Relaxed structures from a DFT study of the ligand transfer F* + SiCl4 → Cl* + SiFCl3, which hands Cl to a top Al atom (originally bonded to 5 F; already with 1 Cl in place of as many F) on α-AlF3(01-12) at its fivefold site

They can include metastable forms and reference structures, such as a clean host or a free molecule. Learned potentials proposed many of the starting structures, and made any amorphous part.

A slab (Al48Cl2F142), relaxed in r2SCAN+rVV10 with the first 56 atoms held:
192
Lattice="13.872 0 0 0.5614 13.8607 0 0 0 27.5" pbc="T T F"
F 6.68 0.451 6
F 13.616 0.451 6.001
F 3.353 3.916 6
F 10.285 3.914 6.001
F 6.958 7.379 6.001
F 13.898 7.383 6
F 3.633 10.847 6
F 10.57 10.849 6
F 1.965 0.369 7.363
F 8.901 0.369 7.363
F 3.991 1.794 7.396
F 10.927 1.794 7.397
F 5.574 3.834 7.363
F 12.509 3.834 7.362
F 0.663 5.26 7.395
F 7.6 5.259 7.396
F 2.246 7.3 7.363
F 9.181 7.299 7.362
F 4.272 8.725 7.396
F 11.207 8.725 7.395
F 5.854 10.765 7.363
F 12.791 10.765 7.363
F 0.944 12.19 7.396
F 7.88 12.19 7.396
Al 0.153 0.141 7.579
Al 7.089 0.141 7.579
Al 3.762 3.606 7.579
Al 10.697 3.606 7.58
Al 0.434 7.072 7.579
Al 7.37 7.071 7.579
Al 4.042 10.536 7.579
Al 10.978 10.537 7.579
Al 3.605 0.18 7.966
Al 10.541 0.18 7.967
Al 0.277 3.646 7.966
Al 7.214 3.645 7.967
Al 3.886 7.111 7.966
Al 10.822 7.111 7.965
Al 0.559 10.576 7.966
Al 7.494 10.576 7.966
F 6.93 1.913 8.076
F 13.866 1.913 8.076
F 2.002 3.298 8.083
F 8.938 3.297 8.086
F 3.603 5.378 8.076
F 10.539 5.378 8.075
F 5.611 6.763 8.085
F 12.546 6.763 8.082
F 7.211 8.843 8.075
F 14.147 8.843 8.077
F 2.283 10.227 8.084
F 9.219 10.228 8.083
F 3.883 12.308 8.076
F 10.819 12.308 8.077
F 5.891 13.693 8.084
F 12.827 13.693 8.084
F 4.136 3.339 9.42
F 11.066 3.348 9.44
F 0.807 6.806 9.426
F 7.751 6.804 9.423
F 4.42 10.268 9.423
F 11.358 10.263 9.42
F 1.094 13.734 9.422
F 8.028 13.73 9.421
F 3.295 0.602 9.615
F 10.233 0.616 9.614
F 6.907 4.075 9.612
F 13.838 4.071 9.615
F 3.577 7.534 9.616
F 10.523 7.52 9.624
F 7.182 10.997 9.614
F 14.121 10.999 9.617
F 11.499 12.413 10.847
F 5.459 0.593 10.881
F 12.397 0.601 10.879
F 0.674 2.015 10.879
F 7.602 2.011 10.87
F 2.132 4.067 10.874
F 9.068 4.06 10.917
F 4.278 5.479 10.88
F 11.215 5.478 10.908
F 5.743 7.53 10.882
F 12.673 7.524 10.914
F 0.948 8.946 10.88
F 7.888 8.941 10.88
F 2.413 10.99 10.887
F 9.348 10.99 10.871
F 4.559 12.408 10.88
Al 0.276 0.277 11.139
Al 7.212 0.272 11.138
Al 3.877 3.739 11.138
Al 0.559 7.206 11.145
Al 7.493 7.203 11.141
Al 4.167 10.669 11.141
Al 11.1 10.676 11.135
Al 10.821 3.741 11.172
Al 10.685 0.274 11.348
Al 0.42 3.744 11.35
Al 7.343 3.74 11.341
Al 7.637 10.67 11.348
Al 3.745 0.277 11.351
Al 4.031 7.207 11.351
Al 10.96 7.203 11.376
Al 0.698 10.675 11.354
F 3.489 2.04 11.612
F 10.435 2.039 11.636
F 5.589 3.413 11.591
F 12.543 3.413 11.613
F 7.097 5.506 11.608
F 14.044 5.508 11.619
F 2.277 6.884 11.611
F 9.208 6.882 11.618
F 3.778 8.97 11.616
F 10.707 8.973 11.612
F 5.885 10.345 11.609
F 12.815 10.354 11.613
F 7.387 12.432 11.612
F 14.319 12.439 11.613
F 2.553 13.811 11.609
F 9.492 13.811 11.601
F 6.915 0.725 12.875
F 13.846 0.739 12.876
F 3.586 4.2 12.88
F 10.544 4.22 12.926
F 7.207 7.664 12.883
F 14.143 7.682 12.879
F 3.874 11.13 12.878
F 10.802 11.198 12.857
F 4.13 0.004 13.068
F 7.674 3.448 13.051
F 0.834 3.475 13.062
F 4.433 6.929 13.066
F 11.314 6.891 13.119
F 1.08 10.404 13.075
F 8.032 10.392 13.063
F 11.637 13.825 13.06
F 11.525 9.119 14.146
F 11.278 2.069 14.341
F 12.672 4.09 14.337
F 2.126 0.634 14.432
F 9.069 0.616 14.401
F 4.261 2.135 14.417
F 0.936 5.624 14.427
F 7.896 5.583 14.379
F 2.428 7.569 14.404
F 4.583 9.062 14.403
F 6.032 11.023 14.43
F 1.248 12.534 14.392
F 8.18 12.519 14.415
Al 0.386 0.407 14.524
Al 7.32 0.392 14.526
Al 3.976 3.872 14.535
F 5.721 4.089 14.472
Al 7.611 7.317 14.531
Al 0.691 7.365 14.525
F 9.36 7.561 14.492
Al 4.292 10.799 14.524
Al 11.22 10.823 14.498
F 12.962 11.044 14.483
Al 10.939 3.774 14.569
Al 3.892 0.385 14.917
Al 10.831 0.377 14.91
F 9.255 3.379 14.926
Al 7.498 3.823 14.891
Al 0.541 3.862 14.896
Al 4.187 7.32 14.908
Al 11.152 7.507 14.917
Al 0.871 10.803 14.927
Al 7.799 10.77 14.91
F 12.632 0.044 15.086
F 5.687 0.054 15.079
F 7.152 2.027 15.133
F 0.237 2.054 15.115
F 2.346 3.56 15.103
F 3.852 5.526 15.125
F 5.984 6.992 15.099
F 12.921 7.1 15.077
F 0.573 9.007 15.145
F 7.473 8.973 15.121
F 2.667 10.468 15.084
F 9.604 10.454 15.06
F 4.146 12.445 15.126
F 11.065 12.457 15.14
Cl 10.771 5.44 15.992
F 10.974 8.287 16.386
F 3.613 0.795 16.501
F 0.22 4.268 16.473
F 7.312 4.265 16.48
F 3.894 7.748 16.485
F 0.632 11.245 16.509
F 7.534 11.185 16.494
Cl 10.486 1.018 16.924
